1. LaH2I (R-3m), sheet, 2 layers: HSE06+D3 ionisation energy 6.49 eV
2. Th4N2Bi2SO (C222): MACE-MPA-0 (machine-learned potential) modulus of rigidity (Hill average) 22.63 GPa, polycrystalline Young's modulus (Hill) 61.40 GPa, highest zone-center phonon frequency of the computed cell 452.4 1/cm, alloy formation enthalpy from the I-4m2 parent compounds Th<sub>2</sub>NBiO and Th<sub>2</sub>NBiS -25.14 meV/atom, isotropic Poisson ratio (VRH) 0.357, v<sub>L</sub> (polycrystal) 3.153 km/s
3. CaBi2S4 (R-3m): PBEsol+D3(BJ) (remark: doubtful: it includes the strain energy of another functional's geometry) E<sub>form</sub> -1.00 eV atom⁻¹
4. ordered WSe<sub>0.5</sub>Te<sub>1.5</sub>, substitutional Mo impurity at the W site (next to 2 Se and 4 Te) in a sheet, substitution level 1/12: DFT (r2SCAN) (remark: doubtful) ionisation energy 5.09 eV
5. HfGe (Fm-3m), neutral Hf vacancy, 32-atom cell: DFT (LDA) electronic DOS in a window of about ±0.4 eV centered on the Fermi energy 0.327 states/eV per atom
6. copper chromium disulfide (CuCrS<sub>2</sub>) (No. 160): WC magnetic moment per atom 0.75 μB/atom
7. Pt3Cu2 (P4/m), neutral Cu vacancy, 30-atom cell, Pt-rich: DFT (PBEsol) E<sub>f</sub> 1.26 eV
8. MoCo<sub>3</sub> (No. 139), substitutional Fe impurity at the Co site (site 1 of 2), dopant: Fe, 16.7%: PBEsol+DMFT max. long-lived d moment (PM state) 1.405 μ_B, max. d-shell μ<sub>inst</sub> 2.169 μ_B